First-principles data

GGA-PBEsol gives AlCuPt in P3m1 (remark: without LO-TO splitting) a highest zone-center phonon frequency of 351 cm-1.